{"compound": "CF adsorbed on bare TiN(100)", "system": "coverage 0.86 per nm², reacted: split into C (on N and Ti) and F (on Ti), 1 C-F bond opened", "method": "vdW-DF2", "remark": "the same calculation in r2SCAN+rVV10 missed its lab check; other products may be lower", "reactive chemisorption energy, gas-phase reference (negative = exothermic) [eV]": -4.79}
{"compound": "AlEt3 adsorbed on bare α-Al2O3(0001)", "system": "coverage 0.73 per nm², reacted: split into AlC2H5 (on O) and 2 × C2H5 (on Al), 2 Al-C bonds opened", "method": "ωB97M-V//r2SCAN+rVV10", "remark": "not checked against measurements; counts from the monomer, though the vapour can be largely dimers; other products may be lower", "reactive chemisorption energy, gas-phase reference (negative = exothermic) [eV]": -4.68}
{"compound": "XeF2 on am-SiO2 with a surface Si-CH3 concentration of 4.1×10¹⁴ cm⁻²", "system": "coverage 0.69 per nm², reacted: split into Xe (unbound), CH3F (with CH3 from the surface, unbound) and F (on Si), 2 Xe-F bonds opened", "method": "ωB97M-V//r2SCAN+rVV10", "remark": "not checked against measurements; one small patch, and a learned potential made the glass; other products may be lower", "reactive chemisorption energy, gas-phase reference (negative = exothermic) [eV]": -6.79}
{"compound": "HfCp2Me2 adsorbed on bare Cu2O(111)", "system": "coverage 0.81 per nm², reacted: split into HfC11H13 (on Cu and O) and CH3 (on Cu), 1 Hf-C bond opened", "method": "ωB97M-V//r2SCAN+rVV10", "remark": "not checked against measurements; the surface is metastable, as it has a lower form; other products may be lower", "reactive chemisorption energy, gas-phase reference (negative = exothermic) [eV]": -3.02}
{"compound": "BF3 on clean Si0.5Ge0.5(100)-p(2×2) with buckled dimers", "system": "coverage 0.82 per nm², reacted: split into BF2 (on Ge) and F (on Si), 1 B-F bond opened", "method": "ωB97M-V//r2SCAN+rVV10", "remark": "the same calculation in r2SCAN+rVV10 missed its lab check; one random arrangement of the alloy; other products may be lower", "reactive chemisorption energy, gas-phase reference (negative = exothermic) [eV]": -1.38}
{"compound": "ZnCl2/β-Ga2O3(010) adsorption system, bare surface", "system": "coverage 0.73 per nm², reacted: split into ZnCl (on Ga and O) and Cl (on Ga), 1 Zn-Cl bond opened", "method": "r2SCAN+rVV10", "remark": "not checked against measurements; the surface is metastable, as it has a lower form; other products may be lower", "reactive chemisorption energy, gas-phase reference (negative = exothermic) [eV]": -3.35}
{"compound": "HfCp(NMe2)3 adsorbed on hydroxylated anatase TiO2(001), with 4.7 terminal OH per nm²", "system": "coverage 0.78 per nm², reacted: HfC11H24N3 (with H from the surface, on O)", "method": "RPBE-D3//r2SCAN+rVV10", "remark": "not checked against measurements; the real surface's reconstruction is left out; other products may be lower", "reactive chemisorption energy, gas-phase reference (negative = exothermic) [eV]": -1.78}
{"compound": "XeF2 adsorbed on bare C54-TiSi2(001)", "system": "coverage 0.64 per nm², reacted: split into Xe (on Ti) and 2 × F (on Ti), 2 Xe-F bonds opened", "method": "r2SCAN+rVV10", "remark": "not checked against measurements; the thin slab distorts; the surface is metastable, as it has a lower form", "reactive chemisorption energy, gas-phase reference (negative = exothermic) [eV]": -8.79}
{"compound": "Br2/Si(100)-(2×1)-H (one H bonded to each dimer atom)", "system": "coverage 0.85 per nm², reacted: split into 2 × Br (on Si), 1 Br-Br bond opened", "method": "ωB97M-V//r2SCAN+rVV10", "remark": "not checked against measurements; other products may be lower", "reactive chemisorption energy, gas-phase reference (negative = exothermic) [eV]": -2.96}
{"compound": "SiH4 adsorbed on bare NiSi(010), in the setting Pnma, whose b is the shortest axis", "system": "coverage 0.89 per nm², reacted: split into SiH3 (on Ni and Si) and H (on Si), 1 Si-H bond opened", "method": "vdW-DF2", "remark": "not checked against measurements; the thin slab distorts; the surface is metastable, as it has a lower form; other products may be lower", "reactive chemisorption energy, gas-phase reference (negative = exothermic) [eV]": -0.86}
{"compound": "B2H6 adsorbed on hydroxylated hexagonal La2O3(0001), with 10.0 OH per nm²", "system": "coverage 0.83 per nm², reacted: 1 of its B on 1 O, 1 of its H on 1 La, rearranged, and in the adsorbate 1 B-H bond opened, and in the surface 1 O-H bond opened and 1 O-H bond formed", "method": "HSE06-D3//r2SCAN+rVV10", "remark": "not checked against measurements; one of several forms of this termination; the surface is metastable, as it has a lower form; other products may be lower", "reactive chemisorption energy, gas-phase reference (negative = exothermic) [eV]": -1.88}
{"compound": "EtSH adsorbed on bare β-Si3N4(0001)", "system": "coverage 0.67 per nm², reacted: split into C2H5S (on N and Si) and H (on Si), 1 S-H bond opened", "method": "HSE06-D3//r2SCAN+rVV10", "remark": "not checked against measurements; the surface is metastable, as it has a lower form; other products may be lower", "reactive chemisorption energy, gas-phase reference (negative = exothermic) [eV]": -3.54}